Formula; System; Functional; Remark; Result
the reaction Al(CH3)3* → Al(CH3)2* + CH3* on Al/Ni-terminated NiAl(110) precovered with 2.1 PF3 per nm²; 0.94 nm² cell; r2SCAN+rVV10//rev-vdW-DF2; the same calculation in rev-vdW-DF2 missed its lab check on clean surfaces' barriers; "reaction barrier measured from the adsorbed reactant 0.05 eV; transition-state level on the energy profile, with the gas-phase reactant as zero -1.00 eV; transition-state destabilization relative to the clean surface, both energies referenced to the gas (positive = less stable) 0.02 eV"
the reaction CCCHCHCO* → CHCHCC* + CO* on Ir(100); -; optB88-vdW//rev-vdW-DF2; the same calculation in rev-vdW-DF2 missed its lab check; reaction barrier measured from the adsorbed reactant 0.39 eV
loss of one H atom from adsorbed HCO to the Al/Ru-terminated RuAl(110) surface, leaving CO* and H*; -; r2SCAN+rVV10//rev-vdW-DF2; "the same calculation in rev-vdW-DF2 missed its lab check; the slab's lower magnetic state isn't used"; reaction barrier measured from the adsorbed reactant 0.55 eV
surface reaction NH3(ad) → NH2(ad) + H(ad) on ethylbenzene-modified Ru(10-15) (1.8 molecules nm⁻²); 1.69 nm² cell, PhEt: ethylbenzene; RPBE//rev-vdW-DF2; -; "reaction barrier measured from the adsorbed reactant 1.16 eV; reverse activation barrier from the separately adsorbed products 1.67 eV"